Calculated properties

Rh$_6$Cu$_3$Sn$_2$Si (#71)
functional: DFT (r2SCAN)
average distance between Sn and its 8 nearest neighbours: 2.679 angstrom